Computed values

compound & case & functional & remark & result \\
\hline
gas-phase reaction Hf(CH3)2Cp2 + SiH3NHSiH3 → Hf(N(SiH3)2)(CH3)Cp2 + CH4 & second reactant: a molecular model of an imide bridge; surface modeled: silicon nitride & PW6B95-D3(BJ)//ωB97X-D3(BJ) & not checked against measurements & enthalpic barrier at 298 K from infinitely separated reactants along the singlet reaction path 39.5 kJ/mol \\
β-Si3N4(0001) with 6.0 OH and 6.0 NH per nm² & reaction Ru(acac)2(CO)2 → Ru(acac)2(CO)* + CO (Ru(acac)2(CO)2 = bis(acetylacetonato)dicarbonylruthenium), 1.50 nm² cell & rev-vdW-DF2//r2SCAN+rVV10 & r2SCAN+rVV10 missed its lab check on barriers; a lower path may exist; the saddle may be that of another motion; the slab has a lower form & reaction barrier from the adsorbed state 2.08 eV; saddle-point energy relative to the isolated reactants 1.34 eV \\
clean TiN (100) facet & reaction RuCp2 → C10H9Ru* + H* (by C-H scission, with the H going to the surface's N; RuCp2 = bis(cyclopentadienyl)ruthenium) at a full inhibitor layer of ethanol (bound by EtOH → C2H5O* + ½ H2; 6.7 per nm²), 10 Pa gas pressure, 1.78 nm² cell & transition-state theory on rev-vdW-DF2//r2SCAN+rVV10 & not checked against measurements; from a constrained structure, not a true saddle; with estimated vibrations & log10 of the rate constant from the adsorbed state in s⁻¹ at 250 °C -28.3 \\
one Sn atom on free-standing monolayer 1H-TaS2 with two S vacancies, one in each face and as close as they can be & - & r2SCAN+rVV10 on rev-vdW-DF2 geometries & not checked against measurements; noisy, as this method makes the sheet falsely magnetic & ΔE‡ for passage through the sheet, relative to the landing site 2.00 eV \\